RbNa2BN2 (I4/mmm, No. 139) by r2SCAN shifted to the HSE06 gap => long-wavelength limit of the optical refractive index n∞ 1.78, ε∞ 3.18, refractive index n (λ = 589 nm) 1.82, birefringence in the long-wavelength limit 0.178, Δn at 589 nm 0.194, Abbe no. 28
ruthenium aluminum boride (Ru2AlB2) (I4/mmm, No. 139) by r2SCAN => CIE L* 69, CIE 1976 a* coordinate -6, CIELAB yellow-blue coordinate b* -6, C*ab 9
quadruple perovskite CaCu3Mn4O12 (Im-3, No. 204) by r2SCAN+U => rate of change of the band gap with pressure 12.0 meV/GPa, calculated derivative of the band gap with respect to ln V -2.63 eV, calculated slope of the minimum direct gap vs. ln(V/V0) -4.48 eV, logarithmic volume derivative of the magnetic moment 0.93, K 220 GPa
manganese iron ruthenium silicide (MnFeRuSi) (F-43m, No. 216) by r2SCAN => Fe–Si nearest-neighbor distance 2.50 angstrom, Mn–Fe nearest-neighbor distance 2.50 angstrom, Mn–Ru nearest-neighbor distance 2.50 angstrom
sodium telluride (NaTe3) (P-3c1, No. 165) by r2SCAN+rVV10 shifted to the HSE06 gap => ordinary refractive index at 589 nm 2.18, refractive index for 589 nm light polarised parallel to the c-axis 2.63
indium tin bromide (In6SnBr8) (R-3, No. 148) by r2SCAN+rVV10 => energy above the hull (EAH) 60 meV/atom, atomisation energy per atom 2.79 eV atom⁻¹, density 4.60 g/cm³, DFT+SOC formation energy -0.697 eV atom⁻¹
nickel iron tantalum oxide (NiFeTa4O12) (Cmmm, No. 65) by r2SCAN+U => heat of formation -2.83 eV atom⁻¹
lithium cobalt hydride (Li4CoH6) (P4/mnc, No. 128) by r2SCAN => Co quadrupolar coupling magnitude 4.91 MHz, position of the highest-frequency peak in the cobalt NQR spectrum 1.05 MHz
La-Ru-Pt-Ga compound LaRuPtGa2 (P4/nmm, No. 129) by r2SCAN => bulk modulus 122 GPa
yttrium iron silicide (YFe11Si) (C2/m, No. 12) by r2SCAN => net spin moment 2.11 μ_B/atom
manganese trifluoride (MnF3) (P-1, No. 2) by r2SCAN+U => Curie temperature (Tc) 180 K, MFA critical temperature Tc 263 K, Curie–Weiss temperature 263 K, magnon bandwidth 68 meV, Dsw 70 meV Å², exchange stiffness constant 2.2 pJ/m [experimental value: MnF3 (C2/c): Curie-Weiss temperature = 8 K (Curie-Weiss fit 90 to 290 K, magnetic susceptibility)]
sodium hydrogen difluoride (NaHF2) (Pnnm, No. 58) by r2SCAN => mean Na Bader volume 8.1 Å³, mean H Bader volume 0.9 Å³, mean F Bader volume 17.3 Å³